{"formula": "Ba2LaTaO6", "sg": "C2/m", "case": "-1% biaxial strain in the (001) plane", "xc": "DFT-PBEsol", "calculated E_gap [eV]": 3.5}
{"formula": "yttrium scandium titanium oxide (YScTi2O6)", "sg": "P-3m1", "xc": "MACE-MPA-0 (machine-learned potential)", "ΔHf [eV/atom]": -3.3}
{"formula": "MnMgSSe", "case": "2D sheet", "xc": "DFT (LDA)", "remark": "not the ground state; doubtful", "ionization energy [eV]": 5.6}
{"formula": "Cd2SiGeO6", "sg": "R-3", "xc": "PET-OMat-S (machine-learned potential)", "lowest zone-centre optic mode frequency (negative when imaginary) [cm^-1]": 89.39}
{"formula": "W3MoO8", "sg": "P-6m2", "xc": "r²SCAN+rVV10", "mh* (harmonic average over directions) [mₑ]": 0.497, "isotropic shear modulus μ (Hill approximation) [GPa]": 67.07, "Hill Young's modulus EH [GPa]": 169.2, "C11 [GPa]": 558.8, "C12 [GPa]": 192.6}
{"formula": "intermetallic TiWIrCu", "sg": "P4mm", "xc": "LDA (VWN)", "electronic density of states near the Fermi level (within about 0.2 eV) [states/eV per atom]": 0.801, "average Fermi velocity [10⁵ m/s]": 2.263}
{"formula": "Al2NP", "sg": "P3m1", "xc": "DFT (LDA)", "C44 [GPa]": 50.16, "Poisson's ratio νH in the Hill approximation": 0.295, "hardness (Vickers, empirical estimate) [GPa]": 8.749, "polycrystalline P-wave velocity [km s⁻¹]": 8.434, "transverse acoustic velocity vT in polycrystalline form [km s⁻¹]": 4.551, "elastic Debye temperature θD [K]": 617.6}
{"formula": "pyrite-type SnO2", "sg": "Pa-3", "case": "+2% equibiaxial strain in (111)", "xc": "PBE0@PBE", "calculated Eg (direct) [eV]": 2.122, "measured": "unstrained SnO2 (rutile, P42/mnm): band gap = 3.5 eV"}
{"formula": "Sc3SbTe6", "sg": "R3m", "xc": "PBE+D3(BJ)", "D_calc [g cm⁻³]": 5.810, "mean nearest-neighbour distance [angstrom]": 2.889, "unit cell dimension a [angstrom]": 4.108, "cell parameter along the c axis [angstrom]": 59.98, "mean distance between the scandium site and the 6 closest atoms [angstrom]": 2.921}
{"formula": "manganese cobalt zinc antimonide (Mn3Co6Zn2Sb)", "sg": "P-3m1", "xc": "PET-OMat-S (machine-learned potential)", "remark": "without LO-TO splitting", "ω_max(Γ) [cm^-1]": 266}
{"formula": "HfPtSe2Te2", "sg": "Pm", "case": "-4.5% equibiaxial strain in (100)", "xc": "PBE+D3(BJ)", "maximum first-shell Pt–neighbour separation r_max [angstrom]": 2.782, "εzz (z normal to the (100) plane) [%]": 5.366}
{"formula": "ordered Hf0.5Ti0.5Si", "sg": "Pmn2_1", "case": "-1% axial strain in the [100] direction", "xc": "WC", "electronic density of states near the Fermi level (within about 0.2 eV) [states/eV per atom]": 0.276}
{"formula": "Sb2Se2Te", "sg": "R3m", "case": "-1.5% equibiaxial strain in (0001)", "xc": "PET-MAD-S 1.6+D3(BJ) (machine-learned potential)", "lowest zone-centre optic mode frequency (negative when imaginary) [cm^-1]": 47.12}
{"formula": "SnGeS2", "sg": "P4/nmm", "xc": "WC", "calculated E_gap [eV]": 0.2}
{"formula": "intermetallic V2RuFe", "sg": "P4/mmm", "case": "+1.6% equibiaxial strain in (100)", "xc": "RPBE", "total magnetic moment per atom [Bohr magnetons per atom]": 0.3}
{"formula": "niobium tungsten sulfide (NbWS4)", "sg": "P-6m2", "case": "-1.6% equibiaxial strain in (0001)", "xc": "rev-vdW-DF2", "mean atomic volume [Å³/atom]": 18}